Simulation summary

Task: estimate the DFT-PBEsol result for HgGa4P4Se (#160).
Answer: calculated lowest direct band-gap energy E_dir 0.752 eV

Q: What does mBEEF give for the (10-10) surface plane of MgSc2SnO6 (#164) (8.7 Å thick film)?
A: The EA is 3.84 eV.

Task: estimate the DFT-PBEsol result for a neutral Li interstitial defect in CsVS2O8 (#147) (periodic cell with 36 atoms).
Answer: total spin magnetic moment of the cell 7 Bohr magnetons and largest single-site spin moment (m_max) 1.844 Bohr magnetons

Task: estimate the PBEsol+DMFT result for Ta8VN9 (R3m) (far pair).
Answer: maximum long-time d-shell magnetic moment in the paramagnetic phase 0.094 Bohr magnetons and maximum short-time (τ = 0) d-shell moment 1.650 Bohr magnetons